1. S2Sc2Se in No. 6: ωB97X calculated band-gap energy 6.67 eV
2. C2HfNb2 in No. 71: HISS+SOC calculated band-gap energy 0.00 eV
3. SrAgGaN in P4/nmm, on the lattice of SrCuGaN: optB88-vdW calculated band-gap energy 0.00 eV
4. Ga2OSc6 in No. 225: HSEsol calculated band-gap energy 0.00 eV
5. F6FeV in No. 148, -1% biaxial strain in the (0001) plane: r2SCAN calculated band-gap energy 0.31 eV
6. Br6Li2PRb in No. 148: PBE0 calculated band-gap energy 4.32 eV
7. CNNa in No. 9: HSE06 calculated band-gap energy 6.80 eV
8. ordered In0.2Ga0.8As0.4Sb0.6 in No. 160, +0.75% uniaxial strain along [0001]: MS-PBEl calculated band-gap energy 0.00 eV